Simulation summary

DFT (r2SCAN) predicts that KIn3O2F6 (P-3m1, no. 164) has a conduction-band effective mass parallel to the ab plane of 0.48 m₀ and an electron effective mass along [001] of 0.88 m₀.

DFT (r2SCAN) gives K2SrP2O7 (P21/c) a conduction-band effective mass at 11° from [10−1] of 0.51 m₀, an electron effective mass along b of 0.52 m₀ and a conduction-band effective mass at 16° from [101] of 0.54 m₀.